DFT results

* YScCSe (11-20) surface (space group R3m), 8.9 Å film: HSE surface energy 1.33 J/m²
* mercury zinc sulfide (HgZn2S3) (space group Imm2), (100) face, 7.8 Å film: LDA (remark: doubtful: it includes the strain energy of another functional's geometry) surface energy 0.58 J/m²
* AgCu (space group P4/mmm), (110) surface, 4.1 Å film: GGA-PBEsol surface energy 1.35 J/m²
* Nb2CSb (space group R-3m), (11-20) surface, 8.2 Å film: r²SCAN+SOC (remark: doubtful: it includes the strain energy of another functional's geometry) surface energy 1.93 J/m²
* zirconium titanium telluride (ZrTiTe3) (space group P21/m), (010) face, 7.6 Å film: GGA-PBEsol surface energy 0.79 J/m²
* hafnium molybdenum nitride (HfMoN2) (space group Pnma), (100) face, 13.6 Å film: BLYP (remark: doubtful: it includes the strain energy of another functional's geometry) surface energy 2.49 J/m²
* Y4PdZn2Al intermetallic (space group R-3m), (10-10) face, 4.3 Å film: LDA (remark: doubtful: it includes the strain energy of another functional's geometry) surface energy 1.54 J/m²
* MoCu intermetallic (space group P4/mmm), (110) face, 3.6 Å film: MS1 surface energy 2.10 J/m²
* Nb6Mn5Ru intermetallic (space group Immm), (001) face, 12.9 Å film: r²SCAN surface energy 2.88 J/m²
* MgPd4Sn2 intermetallic (space group R-3m), (0001) face, 21.7 Å film: PET-OMAD-S (machine-learned potential) surface energy 0.74 J/m²
* Mn2FeCo intermetallic (space group I4/mmm), (100) face, 5.2 Å film: MACE-MPA-0 (machine-learned potential) surface energy 2.39 J/m²
* potassium nickel oxide (K2NiO2) (space group I4/mmm), (110) face, 8.3 Å film: r²SCAN surface energy 0.24 J/m²
* vanadium iron germanide (V4FeGe3) (space group I4/mcm), (101) face, 8.5 Å film: GGA-PBEsol surface energy 1.97 J/m²
* YRuRhSn (space group F-43m), (110) surface, 9.2 Å film: PET-MAD-S 1.6 (machine-learned potential) surface energy 1.44 J/m²
* beryllium cadmium selenide (BeCdSe2) (space group Pmn21), (100) face, 7.8 Å film: r²SCAN surface energy 0.33 J/m²
* YPdBC (100) surface (space group P4/nmm), 5.6 Å film: r²SCAN surface energy 2.00 J/m²